Tl3HoSe3 [P21/m] by r2SCAN+rVV10 → bulk modulus K 21 GPa
KMn₂N₂ [I4/mmm] by r2SCAN → bulk modulus K 45 GPa
Sc₃Te [Cmcm] by PBEsol → bulk modulus K 71 GPa
Sr₃In₂P₄ [Pnnm] by r2SCAN → bulk modulus K 46 GPa
TiNb₃N₄ [Pm3̄m] by r2SCAN → bulk modulus K 319 GPa
Rb₆OBr₄ [R3̄c] by r2SCAN → bulk modulus K 13 GPa
CaLaN4 [P4/mmm] by r2SCAN → bulk modulus K 108 GPa
Ba₃Hf₂O₇ [I4/mmm] by r2SCAN+rVV10 → bulk modulus K 140 GPa
ScMn2Ga5 [I4/mmm] by r2SCAN → bulk modulus K 88 GPa
MnCo₂Ni₈ [C2/m] by r2SCAN → bulk modulus K 206 GPa
SrAu₂S₂ [I4₁/amd] by r2SCAN → bulk modulus K 42 GPa
AgGa [Pmmn] by r2SCAN+rVV10 → bulk modulus K 94 GPa
PdGeSb [Pbca] by r2SCAN+rVV10 → bulk modulus K 109 GPa
NiPdGe [P4/nmm] by r2SCAN → bulk modulus K 177 GPa
Co8Rh15MoS32 [R-3m] by r2SCAN → bulk modulus K 103 GPa
Zr₂Zn₃Al [R3̄m] by PBEsol → bulk modulus K 119 GPa
Nb₅Se₂ [I4/mmm] by r2SCAN+rVV10 → bulk modulus K 86 GPa
HfGeS [P4/nmm] by r2SCAN → bulk modulus K 133 GPa
LuRu₃B₂ [P6/mmm] by PBEsol → bulk modulus K 248 GPa
VOCl [Pmmn] by r2SCAN+U+rVV10 → bulk modulus K 45 GPa
HfTeO₅ [Cc] by r2SCAN → bulk modulus K 118 GPa
Sr₄AlTaO₈ [Cmmm] by r2SCAN → bulk modulus K 138 GPa
Sr₃Sc₂O₆ [I4/mmm] by r2SCAN → bulk modulus K 113 GPa
MgZn4O5 [Cmc21] by r2SCAN → bulk modulus K 144 GPa